Task: estimate the LAK result for GaIn5As3Sb3 [#25] (+3.6% [100] uniaxial strain).
Answer: calculated direct gap E_g,dir 0.213 eV

Task: estimate the M05 result for BaSiO3 [P212121].
Answer: calculated direct gap E_g,dir 7.694 eV

Q: What does rVV10 give for CB4Cl6O [#160] ([11-20], [0001] shear strain component = +4.5%)?
A: The calculated direct gap E_g,dir is 3.978 eV.

Q: What does DFT (LDA) give for Rb2InBiCl6 [R3]?
A: The calculated direct gap E_g,dir is 2.165 eV.